Simulation summary

Within PBEsol, Mo8Al3B (P422) is found to have an elastic constant C33 of 356.6 GPa, an elastic constant C44 of 131.0 GPa, a Poisson's ratio (Hill average) of 0.288, a longitudinal speed of sound in a polycrystal of 6.681 km/s, a transverse speed of sound in a polycrystal of 3.646 km/s and an elastic Debye temperature of 499.0 K.
Within HSE06+BSE, LiNaGeF6 (P312, no. 149) is found to have a binding energy of the lowest direct exciton of 3.215 eV, an energy of the lowest bright exciton of 6.371 eV and a refractive index at 589 nm with excitons of 1.451.